{"formula": "monoclinic Rb2PoSe4", "sg": "#12", "xc": "r2SCAN+rVV10", "nearest neighbours (Se–Se) [Å]": 2.39, "nearest neighbours (Po–Se) [Å]": 2.90, "nearest neighbours (Rb–Se) [Å]": 3.48}